When the carbon-silicon pair (CN–SiB) in hexagonal boron nitride (experimental lattice parameters, q = +1, S = 1/2, approximately Cs symmetry) is calculated with PBEsol on HSE06 geometries, the sum of B atomic spin populations is 0.10 electrons, the sum of C atomic spin populations is 0.56 electrons, the sum of N atomic spin populations is 0.32 electrons and the sum of Si atomic spin populations is 0.02 electrons.